r²SCAN with HSE06 band edges run on W₂O₃(PO₄)₂ in Pnma, Hᵢ defect (remark: further charges may be stable) finished: unpaired-electron count n_unp at a net charge of +1 = 0.00, unpaired-electron count n_unp at a net charge of 0 = 1
r²SCAN with HSE06 band edges run on indium fluoride (InF₃) in R3̄c, Mg_In defect (remark: further charges may be stable) finished: unpaired-electron count n_unp at a net charge of 0 = 1, unpaired-electron count n_unp at a net charge of -1 = 0.00